Computed values

formula  functional  remark  magnetic moment [μB/atom]  lab value
CaCu5-type YCo₅  r²SCAN+rVV10  doubtful: the cells may be in different spin or electronic states, so their differences needn't come from the stated change  1.29  saturation moment per atom 1.32 μB (0 K)